In experiments on the (111) surface of SrF2 (Fm-3m), the surface energy is 0.42 J/m² (single crystal, (111) face, cleavage). With PBEsol+D3(BJ), we obtain for the (111) surface of cubic SrF2 in Fm-3m (13.5 Å film) (remark: doubtful: it includes the strain energy of another functional's geometry) a specific surface energy of 0.60 J/m2.